| Formula | Symmetry | Case | Functional | Remark | Result |
|---|---|---|---|---|---|
| Nb4Pt | C2/m | (100) surface, 13.2 Å film | DFT-r2SCAN | - | mean distance to the nearest neighbour 2.720 Å; distance between the film's outermost nuclei 11.82 Å; shortest distance between two atoms 2.645 Å |
| monoclinic ScMo5 | No. 12 | - | MACE-MPA-0 (machine-learned potential) | without LO-TO splitting | highest zone-center phonon frequency 268 cm⁻¹ |
| triclinic In4HfSn2O12 | No. 1 | - | DFT-PBEsol | - | volume 12 Å³ per atom |
| orthorhombic TiCuAl | No. 38 | point defect Li_Cu (site 2 of 3), 1 in 12 | DFT-PBEsol | - | substitution energy 1.0 eV |
| tetragonal Hf12Al3Sn | No. 123 | point defect V_Hf^× (site 4 of 5), 32-atom cell | DFT-PBEsol | - | density of states within about 0.4 eV of the Fermi level 0.867 states/eV per atom |
| Zn2Al7 | P-31m | Ni substituting for Zn, 1 in 6 | DFT-HSE06 | doubtful | density of states within about 0.4 eV of the Fermi level 0.296 states/eV per atom |
| tetragonal Rh3Pd | No. 139 | (100)-oriented surface, 7.6 Å film | TASK | - | work function 4.7 eV |
| rhombohedral Be17Zr2 | No. 166 | point defect Y_Zr, 1 in 4 | DFT (LDA) | - | density of states within about 0.4 eV of the Fermi level 0.161 states/eV per atom |
| RhZn2Al6 | P-62m | - | DFT-PBEsol | - | lowest optical phonon at the zone centre (negative if imaginary) 82.02 cm⁻¹ |
| tetragonal TiFePt14 | No. 123 | point defect V_Pt^× (site 5 of 5), 32-atom cell, from the pure elements | BEEF-vdW | doubtful: it includes the strain energy of another functional's geometry | formation energy 0.9 eV |
| LiVSi2O6 clinopyroxene | No. 15 | (001)-oriented surface, 9.9 Å film | MVS | - | electron affinity 5.0 eV |
| NbW2MoCo8 | P-4m2 | neutral Co vacancy (site 2 of 2), 24-atom cell | AM05 | - | density of states within about 0.4 eV of the Fermi level 1.679 states/eV per atom; spin polarisation near the Fermi level -8.38 %; net spin moment of the cell 6.697 μB; largest spin moment on one atom 0.736 μB |